the reaction WO2Br* → WO2* + Br* on W(110)
functional: rev-vdW-DF2
remark: an earlier saddle may be higher
breaking W-Br bond distance at the TS: 3.26 Å
abs(ν$_{imag}$) at the TS, rigid slab: 16 cm^-1
net Bader charge of the adsorbate at the transition state: -1.82 e
change in forward activation energy on including zero-point energy: -0.01 eV